Computed values

According to r2SCAN, Bi_Se (site 3 of 4) in CsSe₈Ti₅ (C2/m) (substitution level 1/16) has a lattice parameter along the a axis of 19.26 Å, a cell length b of 3.676 Å, a length of lattice vector c of 9.308 Å, a mean dopant–neighbour distance over the 3 closest atoms of 2.798 Å and a change in cell volume per atom of 1.883 %.
At the r2SCAN level, Ca_Y (next to 3 As and 3 Bi) in As₂Bi₃SbY₆ (P1̄) (substitution level 1/18) shows a lattice parameter along the a axis of 4.330 Å, a cell length b of 8.727 Å, a length of lattice vector c of 9.729 Å, a mean dopant–neighbour distance over the 6 closest atoms of 3.116 Å and a change in cell volume per atom of 0.454 %.
At the r2SCAN level, Cd substituting for Mg (next to 3 In, 3 Ir, 4 Mg and 1 Ni) in Mg4IrNiIn2 (P-6m2) (1 in 16) shows a lattice parameter along the a axis of 4.552 Å, a length of lattice vector c of 8.414 Å, a mean dopant–neighbour distance over the 11 closest atoms of 2.931 Å and a change in cell volume per atom of -0.065 %.
According to PBEsol, B₄Co₅Ni₃ (Amm2) has a lattice parameter along the a axis of 6.920 Å, a cell length b of 4.167 Å, a length of lattice vector c of 6.989 Å, a ρ of 8.470 g/cm3, an average nearest-neighbor distance of 2.078 Å and an average bond length from Co to its 15 closest atoms of 2.432 Å.
At the r2SCAN level, Sr3VN3 (Cmcm) shows a lattice parameter along the a axis of 8.889 Å, a cell length b of 10.87 Å and a length of lattice vector c of 5.413 Å.
According to r2SCAN, ZrBr2 (R-3) has a lattice parameter along the a axis of 13.67 Å, a length of lattice vector c of 9.429 Å, a ρ of 4.914 g/cm3, an average nearest-neighbor distance of 2.685 Å and a minimum distance between any two atoms of 2.665 Å. As measured, it has a = 13.577, c = 9.287 Å (Zr6I12 type, X-ray powder diffraction). As measured, ZrBr2 (phase not stated) has a density of 5 g/cm³.
According to r2SCAN, Zn_Au in AuInSn (P6₃mc) (substitution level 1/8) has a lattice parameter along the a axis of 4.527 Å, a length of lattice vector c of 8.209 Å, a mean dopant–neighbour distance over the 7 closest atoms of 2.866 Å and a change in cell volume per atom of -0.200 %.
According to r2SCAN, Re_Zr (3-fold site) in hexagonal zirconium(II) oxide (substitution level 1/18) has a lattice parameter along the a axis of 5.285 Å, a length of lattice vector c of 3.175 Å and a change in cell volume per atom of -0.544 %.